First-principles data

At the rMS-RPBEl level, the (0 0 1) facet of monoclinic Ti2Ta2C3 (space group C2/m, monoclinic) (slab thickness = 15.5 Å) shows a density of states within about 0.2 eV of the Fermi level of 0.457 states/eV per atom.

According to sX-LDA, the (1 0 0) facet of orthorhombic Si2GeSn (space group Ama2, orthorhombic) (H-capped slab of thickness 6.0 Å) has an ionization potential of 5.1 eV.

According to r²SCAN, a neutral vacancy on the Ca sublattice (site 1 of 2) in tetragonal Ca4YSe5 (space group I4/mmm, tetragonal) (calculated in a cell of 30 atoms) has a density of states within about 0.4 eV of the Fermi level of 0.084 states/eV per atom.

According to revTPSS, the (11-20) facet of B8 magnesium telluride (slab thickness = 6.3 Å) has an electron affinity of 4.3 eV.

At the GGA-PBEsol level, the (10-10) facet of trigonal Rh2Au3Zn4 (space group P-3m1, trigonal) (slab thickness = 11.1 Å) shows a surface energy of 1.7 J/m².

According to N12, a 2D form of MgSb2F8 has an ionization potential of 6.8 eV.

At the PBEsol+DMFT level, IrCo9 (space group P-6m2) shows a largest lasting moment of a d shell in the paramagnet of 0.728 μB and a largest instantaneous moment of a d shell of 1.615 μB.

At the HSE level, Ga substituting for Al in MnAl12 (space group Im-3) (1 in 24) shows a substitution energy of 0.1 eV.